Simulation summary

trigonal AgGaP2Se6 (P-31c), +1% equibiaxial strain in (0001), other strain components zero
functional: r²SCAN+D3(BJ)
remark: doubtful
directionally averaged hole effective mass (harmonic mean): 0.951 m_e

monoclinic In4N3P (Cc)
functional: WC
remark: doubtful: it includes the strain energy of another functional's geometry
ΔHf: -0.07 eV atom⁻¹